Computed values

crystal & symmetry & system & theory & index of refraction of the film at 193 nm & k (film, λ = 193 nm) \\
\hline
ZnMg2N2 & I4/mmm, No. 139 & gap: HSE06, wavelength: 193, period: 100, width: 30, height: 150 & r2SCAN with the gap of HSE06, with independent particles & 2.30 & 1.03 \\
Li3Se4 & P-6m2 & gap: HSE06, wavelength: 193, period: 100, width: 30, height: 150 & r2SCAN+D4, with independent particles & 2.47 & 0.98 \\
ZnMgSrN2 & P3m1, No. 156 & gap: G0W0, wavelength: 193, period: 100, width: 30, height: 150 & r2SCAN with the gap of G0W0 from r2SCAN, with independent particles & 2.25 & 1.19 \\
Bi2SrO4 & C2/m, No. 12 & gap: HSE06, wavelength: 193, period: 100, width: 30, height: 120 & r2SCAN with the gap of HSE06, with independent particles & 2.23 & 1.18 \\
Hf2Mg2Te4IBr3 & P3m1, No. 156 & gap: HSE06, wavelength: 193, period: 100, width: 30, height: 150 & r2SCAN+D4, with independent particles & 2.25 & 1.18 \\
GaIn15Zn4O4N16 & P1, No. 1 & gap: own, wavelength: 193, period: 100, width: 30, height: 150 & r2SCAN+rVV10, with independent particles & 1.99 & 1.04 \\